C_Si–H complex near the interface between SiO2 and the polar faces of 4H-SiC, in the 4H-SiC, 3.2 Å away from interface 1 with SiO2, Si face (0001) / HSE (remark: one site in one model; the passivant doesn't stay bonded at the defect; this method missed its lab check) / isotropic C-13 hyperfine coupling of the atom with the most spin (charge state 0): 143.3 MHz